## aluminium nitride, Clᵢ
r²SCAN results
remark: this charge state isn't settled
net atomic charge of Cl from Bader analysis, defect charge state +2: -0.18 e